With r2SCAN ΔSCF on r2SCAN+rVV10 geometries, we obtain for a Cl atom (in Cl3Ti; bonded to Ti; one of 3 alike) of the adsorbed product of the step TiCl4 → TiCl3* + Cl* on adsorbate-free Ag(111) (areal coverage of 0.87 per square nanometer) (remark: not checked against measurements; the product may have lower forms) a ΔBE(Cl 2p3/2) vs. Cl bonded to Ti in TiCl4(g) (adsorbate-free surface work function Φ added) of -2.80 eV, a Cl 2p3/2 BE shift, initial-state part (adsorbate-free surface WF added, reference: Cl bonded to Ti in gas-phase TiCl4) of -0.41 eV and an electronic relaxation part of the work-function-corrected chlorine 2p3/2 XPS shift vs. Cl attached to Ti in TiCl4 vapour (Φ of the adsorbate-free surface added) of -2.39 eV. Calculations on holmium-doped ZrO2, antipolar orthorhombic phase (Pbca), 12.5% of cation sites doped, 3.12% of oxygen sites vacant as compensation (fully relaxed Zr28Ho4O62 supercell, one special quasi-random structure) with r2SCAN+rVV10 (remark: not checked against measurements; a more distorted form of the stress-free polar phase is lower) yield an energy difference from the polar Pca2_1 phase, E − E(Pca2_1) of -18.3 meV per formula unit. With r2SCAN + one-dimensional multiphonon theory with HSE06 coupling, we obtain for substitutional F on the N site next to a H interstitial defect in wurtzite GaN (total spin moment of 0 μB in the +3 charge state and 1 μB in the +2 charge state) (remark: one charge is never the lowest (negative U); the pair isn't bound at some charges; one vibration describes it poorly; from an extrapolated curve; near or past the s-wave limit, so it only shows fast capture; such values missed their lab check badly, and real capture can be far faster) a direct multiphonon-emission cross section for conduction-band electron capture at 300 K, q = +3 of 7.5e-13 cm². With ωB97M-V/SMD//B3LYP-D4, we obtain for Ti–O bond cleavage by F⁻ in the titanium silicate cluster model TiF3-OSi(OH)3 in aqueous solution (alternative path (not the lowest found) with the incoming ligand adding to the metal first, 3 extra explicit waters, 1 M etchant) (remark: this method missed its lab check; the vibrations don't confirm a saddle; the metal has fewer neighbors than in many solids, so may react far more easily than its film; the metal may hold too few waters; ωB97M-V's barriers on metals are below measured ones; forms with a further bridge, which can be much lower, were left out) a free energy of activation ΔG_act (25 °C, max. rise from reactants or any prior minimum) of 46.5 kJ mol⁻¹. With ωB97M-V/SMD//B3LYP-D4, we obtain for the first transition state in the aqueous cleavage of the Si-O bond of Si(CH3)2(OH)-OSi(OH)3 (a cluster model of a low-k organosilicate) by water (helped by NH3) (3 further explicit waters, etchant at 1 mol/L, associative path; at this point: Si-O forms and H transfer) a Wiberg bond index (WBI) for the Si-O bond to the departing group of 0.69, a central Si atomic charge (IAO) of 1.67 e, a partial charge on the leaving oxygen from intrinsic atomic orbital analysis of -1.01 e and a Wiberg bond index of the forming Si–O bond of 0.30. With r2SCAN+rVV10, we obtain for a free-standing (-111) film of 6 cation layers cut from monoclinic (P21/c) Hf0.5Zr0.5O2 (Hf and Zr in alternate planes, with 2 H2O taken up on each face, doped with 1 Si for Hf per 44 Å² cell, dopants in the second cation layer at the face with the higher vacuum level before doping) (remark: this method missed its lab check) a segregation energy E_seg with respect to the middle of the film (negative values favor segregation) of -0.386 eV per Si. Calculations on the gas-phase abstraction reaction of YCl3 with SiCl3 to give YCl2 and SiCl4 with CCSD(T)//ωB97X-D3(BJ) (remark: the same calculation in ωB97M-V missed its lab check on transition metals' reaction enthalpies) yield a H(products) − H(reactants) at 298 K of 58.3 kJ mol⁻¹. Calculations on the aqueous cleavage of the Si-Si bond of SiH(NH2)2-SiH3 (a cluster model of silicon-rich nitride) by water (extra explicit H2O: 3, medium: pure water, mechanism: associative) with PBE0-D3(BJ)/SMD//B3LYP-D4 (remark: this method missed its lab check) yield a free energy of the pre-reaction complex with respect to the isolated reactants at 25 °C of 9.8 kJ mol⁻¹, a G_rel of the 1st TS (Si–O formation with 2-fold H transfer, 25 °C, separated reactants as reference) of 65.1 kJ mol⁻¹, a Gibbs free energy of the first intermediate (adduct) relative to the separated reactants at 25 °C of -8.4 kJ mol⁻¹, a relative free energy of the second transition structure (H transfer) at 25 °C, with the sum of the isolated reactants set to zero of 15.9 kJ mol⁻¹, a ΔG(separated reactants → adduct Int2) at 25 °C of -4.2 kJ mol⁻¹ and a G(TS3, Si-O forming) − G(separated reactants) at 25 °C of 35.4 kJ mol⁻¹. Calculations on an F atom (in F5W; bonded to W, and to Ti of the surface; one of 4 alike) of the adsorbed product of the step WF6 → WF5* + F* on bare TiN (100) substrate (areal coverage of 0.86 per square nanometer) with r2SCAN ΔSCF on r2SCAN+rVV10 geometries (remark: not checked against measurements; the program warned about the relaxation's electronic state; the product may have lower forms) yield a ΔBE(F 1s) vs. F bonded to W in WF6(g) (adsorbate-free surface work function Φ added) of -5.58 eV, a F 1s BE shift, initial-state part (adsorbate-free surface WF added, reference: F bonded to W in gas-phase WF6) of -3.07 eV and an electronic relaxation part of the work-function-corrected fluorine 1s XPS shift vs. F attached to W in WF6 vapour (Φ of the adsorbate-free surface added) of -2.51 eV. Calculations on C on Al's site next to Zr on Al's site in alpha-Al2O3 (R-3c) (charge +2, atom: O with 1 C at 1.30 Å and 1 Al at 2.01 Å, 1.3 Å from the defect) with r2SCAN ΔSCF (remark: such values missed their lab check) yield an E_B(O 1s) − E_B(O 1s, perfect crystal) of 3.15 eV, an initial-state contribution to the O 1s core-level shift relative to the perfect crystal of 3.25 eV and a final-state relaxation contribution to the O 1s BE shift from the perfect-lattice value of -0.10 eV. Calculations on a recoiling Te atom in Sb2Te3 (tetradymite structure, bonded to 3 Sb, 140-atom cell at 0 K, at r2SCAN+rVV10's lattice, kicked about 3° off [0001], 53° from pointing at a bonded neighbour, on a line that passes 2.3 Å from the Te atom 3.8 Å ahead, one trajectory after a recoil of 11.9 eV) with r2SCAN molecular dynamics yield a PKA displacement magnitude Δr(t = 7.85 fs) of 0.33 Å, a PKA displacement magnitude Δr(t = 10.54 fs) of 0.44 Å, a PKA displacement magnitude Δr(t = 16 fs) of 0.67 Å, a PKA displacement magnitude Δr(t = 24.58 fs) of 1.00 Å, a PKA displacement magnitude Δr(t = 37.08 fs) of 1.44 Å and a PKA displacement magnitude Δr(t = 54.73 fs) of 2.00 Å. Calculations on the insertion reaction SiH2I2 + SiF2 → SiH2ISiF2I in the gas phase with r2SCAN-D4//ωB97X-D3(BJ) yield a H(products) − H(reactants) at 298 K of -151.1 kJ mol⁻¹.